Simulation summary

Within r2SCAN molecular dynamics, the recoil ejection of O from the surface of fluorinated bixbyite In2O3(111), with 10.1 F per nm² (individual trajectory of oxygen recoiling perpendicularly outward from 2.36 Å below the slab's highest atom, initial kinetic energy 8.522 eV, 4 O–In bonds to the surface, 0 K, 1.78 nm² cell) is found to have a magnetic moment within the O's atomic spheres (at 66.39 fs) of 1.49 μB and a magnetic moment within the O's atomic spheres (at 84.39 fs) of 1.55 μB.